We ran HSE06 on r2SCAN geometries on an O atom (bonded to 3 In at 2.11 to 2.24 Å) in amorphous indium zinc oxide with an atomic In:Zn ratio of 2:1 (quenched structure 4, no defects) (remark: such values missed their lab check; a learned potential made the glass) and found that its oxygen-17 quadrupolar coupling C_Q is -4.00 MHz.
We ran r²SCAN on an O atom (bonded to 1 In, 1 Ga and 1 Zn at 1.88 to 2.05 Å) in a-InGaZnO4 (cooling rate 3 K/ps) (quenched structure 6, no defects) (remark: such values missed their lab check; a learned potential made the glass) and found that its oxygen-17 quadrupolar coupling C_Q is 5.92 MHz and its EFG tensor asymmetry is 0.40.
We ran r²SCAN on an O atom (bonded to 3 In at 2.06 to 2.13 Å) in a-In2O3 (quenched structure 6, no defects) (remark: such values missed their lab check; a learned potential made the glass) and found that its oxygen-17 quadrupolar coupling C_Q is 3.28 MHz and its EFG tensor asymmetry is 0.18.
When an O atom (bonded to 2 Ga and 1 Zn; 2.20 Å from the defect) at an O vacancy with one H 4.1 Å away (charge -1; as H on metal; the missing O was bonded to 2 Ga and 1 Zn; the metals nearest to the vacant site are Zn at 1.3 Å, Ga at 1.4 Å, Ga at 2.5 Å, Ga at 3.3 Å and Ga at 3.7 Å) in amorphous gallium zinc oxide with an atomic Ga:Zn ratio of 2:1 is calculated with r²SCAN (remark: such values missed their lab check; a learned potential made the glass; metals trap two of the electrons; includes a lasting rearrangement of the glass), the oxygen-17 quadrupolar coupling C_Q is 4.62 MHz and the EFG tensor asymmetry is 0.15.
When an O atom (bonded to 2 In and 1 Ga at 1.85 to 2.19 Å) in non-crystalline In–Ga–Zn oxide with [In]:[Ga]:[Zn] = 3:2:1 (quenched structure 4, no defects) is calculated with r²SCAN (remark: such values missed their lab check; a learned potential made the glass), the oxygen-17 quadrupolar coupling C_Q is 4.52 MHz and the EFG tensor asymmetry is 0.33.
We ran LAK on r2SCAN geometries on an O atom (bonded to 5 Zn; 2.47 Å from the defect) at an O vacancy (charge 0; the missing O was bonded to 4 Zn; nearest metals Zn at 1.6 Å, Zn at 1.7 Å, Zn at 1.9 Å, Zn at 2.4 Å and Zn at 3.1 Å) in amorphous gallium zinc oxide with an atomic Ga:Zn ratio of 1:5 (remark: such values missed their lab check; a learned potential made the glass) and found that its oxygen-17 quadrupolar coupling C_Q is 2.02 MHz.
When an O atom (bonded to 2 In and 1 Ga; 3.70 Å from the defect) at an O vacancy (charge +2; the missing O was bonded to 3 In and 1 Ga; nearest metals In at 2.4 Å, In at 2.5 Å, Ga at 2.7 Å, In at 2.7 Å and Ga at 3.2 Å) in amorphous indium gallium oxide with an atomic In:Ga ratio of 1:1 is calculated with HSE06 on r2SCAN geometries (remark: such values missed their lab check; a learned potential made the glass; the structure isn't a minimum in HSE06), the oxygen-17 quadrupolar coupling C_Q is 5.66 MHz.
When an O atom (bonded to 1 In, 1 Ga and 1 Zn at 1.86 to 2.15 Å) in non-crystalline In–Ga–Zn oxide with [In]:[Ga]:[Zn] = 2:1:1 (quenched structure 8, no defects) is calculated with HSE06 on r2SCAN geometries (remark: such values missed their lab check; a learned potential made the glass; the sign means little, as η is near 1), the oxygen-17 quadrupolar coupling C_Q is 5.77 MHz.
When an O atom (bonded to 1 In and 3 Zn; 2.91 Å from the defect) at an O vacancy holding one H (charge +1; as H on metal; the missing O was bonded to 1 In, 1 Ga and 2 Zn; nearest metals Zn at 1.8 Å, Zn at 1.9 Å, In at 2.2 Å, Ga at 2.3 Å and Zn at 3.4 Å) in non-crystalline In–Ga–Zn oxide with [In]:[Ga]:[Zn] = 2:1:3 is calculated with LAK on r2SCAN geometries (remark: such values missed their lab check; a learned potential made the glass), the oxygen-17 quadrupolar coupling C_Q is 2.98 MHz.
We ran r²SCAN on an O atom (bonded to 2 In and 2 Zn at 1.93 to 2.27 Å) in non-crystalline In–Ga–Zn oxide with [In]:[Ga]:[Zn] = 5:1:6 (quenched structure 7, no defects) (remark: such values missed their lab check; a learned potential made the glass) and found that its oxygen-17 quadrupolar coupling C_Q is 2.15 MHz and its EFG tensor asymmetry is 0.51.
When an O atom (bonded to 3 Zn; 3.53 Å from the defect) at an O vacancy (charge +2; the missing O was bonded to 1 Ga and 3 Zn; nearest metals Zn at 2.3 Å, Zn at 2.8 Å, Zn at 3.3 Å, Zn at 3.3 Å and Zn at 3.6 Å) in amorphous gallium zinc oxide with an atomic Ga:Zn ratio of 1:2 is calculated with HSE06 on r2SCAN geometries (remark: such values missed their lab check; a learned potential made the glass; includes a lasting rearrangement of the glass), the oxygen-17 quadrupolar coupling C_Q is 5.90 MHz.
We ran HSE06 on r2SCAN geometries on an O atom (bonded to 3 Ga; 2.72 Å from the defect) at interstitial H (charge -1; as a hydroxyl; nearest metals Ga at 2.4 Å, Ga at 2.5 Å, Ga at 2.6 Å, Ga at 3.0 Å and In at 3.1 Å) in non-crystalline In–Ga–Zn oxide with [In]:[Ga]:[Zn] = 1:4:1 (remark: such values missed their lab check; a learned potential made the glass; metals trap two of the electrons, and in HSE06 such forms are almost never as stable as charge +1) and found that its oxygen-17 quadrupolar coupling C_Q is 6.29 MHz.
We ran LAK on r2SCAN geometries on an O atom (neighbours Ga at 1.80 Å (which has 4 O), Zn at 1.90 Å (4 O), Zn at 1.97 Å (5 O); 3.32 Å from the defect) at an O vacancy holding one H (charge +1; as H on metal; the missing O was bonded to 1 Ga and 3 Zn; nearest metals Zn at 1.6 Å, Ga at 2.3 Å, Zn at 2.5 Å, Ga at 3.0 Å and Zn at 3.2 Å) in non-crystalline In–Ga–Zn oxide with [In]:[Ga]:[Zn] = 1:3:6 (remark: such values missed their lab check; a learned potential made the glass) and found that its oxygen-17 quadrupolar coupling C_Q is 5.12 MHz and its EFG tensor asymmetry is 0.14.
When an O atom (bonded to 1 In and 4 Zn at 1.94 to 2.26 Å) in amorphous In-Zn oxide (In:Zn = 1:2) (defect-free, quenched sample 5) is calculated with r²SCAN (remark: such values missed their lab check; a learned potential made the glass), the oxygen-17 quadrupolar coupling C_Q is -1.37 MHz and the EFG tensor asymmetry is 0.28.
We ran r²SCAN on an O atom (bonded to 3 Ga; 3.37 Å from the defect) at interstitial H (charge +1; as a hydroxyl; nearest metals Ga at 2.3 Å, Ga at 2.5 Å, Ga at 2.5 Å, Ga at 2.7 Å and Ga at 3.2 Å) in amorphous indium gallium oxide with an atomic In:Ga ratio of 1:5 (remark: such values missed their lab check; a learned potential made the glass) and found that its oxygen-17 quadrupolar coupling C_Q is 5.30 MHz and its EFG tensor asymmetry is 0.19.
We ran r²SCAN on an O atom (bonded to 3 In and 1 Zn; 3.33 Å from the defect) at an O vacancy (charge +2; the missing O was bonded to 2 In and 2 Zn; nearest metals In at 2.1 Å, Zn at 2.4 Å, In at 2.6 Å, Zn at 2.8 Å and Zn at 2.8 Å) in non-crystalline In–Ga–Zn oxide with [In]:[Ga]:[Zn] = 5:1:3 (remark: such values missed their lab check; a learned potential made the glass; includes a lasting rearrangement of the glass) and found that its oxygen-17 quadrupolar coupling C_Q is -1.88 MHz and its EFG tensor asymmetry is 0.57.
We ran HSE06 on r2SCAN geometries on an O atom (of a hydroxyl; neighbours Zn at 1.94 Å (which has 4 O), In at 2.06 Å (5 O); H at 0.987 Å; 0.99 Å from the defect) at interstitial H (charge +1; as a hydroxyl; nearest metals Zn at 2.5 Å, In at 2.7 Å, Zn at 2.7 Å, In at 2.8 Å and In at 3.5 Å) in non-crystalline In–Ga–Zn oxide with [In]:[Ga]:[Zn] = 2:1:2 (remark: such values missed their lab check; a learned potential made the glass; includes a lasting rearrangement of the glass) and found that its oxygen-17 quadrupolar coupling C_Q is 7.07 MHz and its EFG tensor asymmetry is 0.61.
When an O atom (bonded to 1 In, 1 Ga and 2 Zn; 2.91 Å from the defect) at an O vacancy (charge +2; the missing O was bonded to 2 In, 1 Ga and 1 Zn; nearest metals In at 2.0 Å, Ga at 2.1 Å, In at 2.6 Å, Zn at 2.8 Å and Zn at 3.2 Å) in amorphous In-Ga-Zn oxide (In:Ga:Zn = 3:1:2) is calculated with HSE06 on r2SCAN geometries (remark: such values missed their lab check; a learned potential made the glass; includes a lasting rearrangement of the glass), the oxygen-17 quadrupolar coupling C_Q is 3.73 MHz.
We ran HSE06 on r2SCAN geometries on an O atom (bonded to 3 Ga at 1.87 to 2.07 Å) in amorphous Ga-Zn oxide (Ga:Zn = 1:1) (defect-free, quenched sample 4) (remark: such values missed their lab check; a learned potential made the glass) and found that its oxygen-17 quadrupolar coupling C_Q is 5.22 MHz.
We ran r²SCAN on an O atom (bonded to 2 Ga and 2 Zn; 2.92 Å from the defect) at interstitial H (charge +1; as a hydroxyl; nearest metals Ga at 2.4 Å, Zn at 2.6 Å, Ga at 2.6 Å, Zn at 3.1 Å and Ga at 3.1 Å) in amorphous gallium zinc oxide with an atomic Ga:Zn ratio of 5:1 (remark: such values missed their lab check; a learned potential made the glass; includes a lasting rearrangement of the glass) and found that its oxygen-17 quadrupolar coupling C_Q is 3.29 MHz and its EFG tensor asymmetry is 0.88.
We ran HSE06 on r2SCAN geometries on an O atom (of a hydroxyl; neighbours Ga at 1.89 Å (which has 4 O), In at 2.14 Å (4 O); H at 0.990 Å; 0.99 Å from the defect) at an O vacancy holding two H (charge +2; as one H on metal and a hydroxyl; the missing O was bonded to 1 In and 2 Ga; nearest metals Ga at 1.8 Å, In at 2.2 Å, Ga at 2.5 Å, Ga at 3.4 Å and Ga at 3.8 Å) in non-crystalline In–Ga–Zn oxide with [In]:[Ga]:[Zn] = 2:3:1 (remark: such values missed their lab check; a learned potential made the glass) and found that its oxygen-17 quadrupolar coupling C_Q is 6.03 MHz and its EFG tensor asymmetry is 0.65.
When an O atom (bonded to 1 In and 3 Zn at 1.96 to 2.37 Å) in amorphous indium zinc oxide with an atomic In:Zn ratio of 1:3 (quenched structure 6, no defects) is calculated with HSE06 on r2SCAN geometries (remark: such values missed their lab check; a learned potential made the glass), the oxygen-17 quadrupolar coupling C_Q is -1.89 MHz.
We ran r²SCAN on an O atom (bonded to 3 Ga; 2.76 Å from the defect) at an O vacancy (charge 0; the missing O was bonded to 2 In and 1 Ga; nearest metals Ga at 1.5 Å, In at 1.8 Å, In at 2.3 Å, Ga at 3.4 Å and Ga at 3.4 Å) in amorphous indium gallium oxide with an atomic In:Ga ratio of 1:2 (remark: such values missed their lab check; a learned potential made the glass) and found that its oxygen-17 quadrupolar coupling C_Q is 6.29 MHz and its EFG tensor asymmetry is 0.15.
When an O atom (bonded to 4 Ga at 1.86 to 2.25 Å) in a-Ga2O3 (quenched structure 7, no defects) is calculated with HSE06 on r2SCAN geometries (remark: such values missed their lab check; a learned potential made the glass), the oxygen-17 quadrupolar coupling C_Q is -4.33 MHz.
When an O atom (bonded to 1 In, 1 Ga and 2 Zn; to 1 Ga and 2 Zn without the defect; 1.99 Å from the defect) at an O vacancy (charge +2; the missing O was bonded to 2 In and 2 Zn; nearest metals Zn at 1.8 Å, In at 2.3 Å, In at 2.3 Å, Zn at 2.8 Å and Ga at 3.3 Å) in non-crystalline In–Ga–Zn oxide with [In]:[Ga]:[Zn] = 1:1:2 is calculated with r²SCAN (remark: such values missed their lab check; a learned potential made the glass), the oxygen-17 quadrupolar coupling C_Q is -3.89 MHz and the EFG tensor asymmetry is 0.84.
When an O atom (bonded to 4 In; 3.34 Å from the defect) at an O vacancy (charge 0; the missing O was bonded to 2 In, 1 Ga and 1 Zn; nearest metals In at 1.4 Å, Ga at 1.7 Å, In at 2.5 Å, Zn at 2.6 Å and In at 3.5 Å) in non-crystalline In–Ga–Zn oxide with [In]:[Ga]:[Zn] = 10:1:1 is calculated with r²SCAN (remark: such values missed their lab check; a learned potential made the glass), the oxygen-17 quadrupolar coupling C_Q is -2.75 MHz and the EFG tensor asymmetry is 0.44.
We ran HSE06 on r2SCAN geometries on an O atom (bonded to 4 Zn; 3.97 Å from the defect) at interstitial H (charge +1; as a hydroxyl; nearest metals Zn at 2.4 Å, Zn at 2.4 Å, Zn at 2.6 Å, Zn at 2.6 Å and In at 2.7 Å) in amorphous In-Zn oxide (In:Zn = 1:5) (remark: such values missed their lab check; a learned potential made the glass) and found that its oxygen-17 quadrupolar coupling C_Q is 1.58 MHz.
We ran r²SCAN on an O atom (bonded to 1 Ga and 2 Zn at 1.81 to 1.93 Å) in non-crystalline In–Ga–Zn oxide with [In]:[Ga]:[Zn] = 1:1:4 (quenched structure 6, no defects) (remark: such values missed their lab check; a learned potential made the glass) and found that its oxygen-17 quadrupolar coupling C_Q is 5.30 MHz and its EFG tensor asymmetry is 0.58.